bare anatase TiO2(101), surface Ti atom (bonded to 5 O, and to C of the adsorbate; 0.7 Å below the adsorbate-free surface's top heavy atom; one of 2 alike) beside intact adsorbed MgCp2, coverage 0.86 per nm²
functional: PBEsol ΔSCF on r2SCAN+rVV10 geometries
remark: its lab check passed, but had no case like this; partly dissociated, with a bond stretched by over 18%; its calibration, in a metal, may not carry over; less sure, as electrons probably drifted into a level that the hole pulls down; less sure for a transition metal in a compound
E_B(Ti 2p3/2) (adsorbate-free surface E_vac = 0, calibrated to one experimental line): 462.64 eV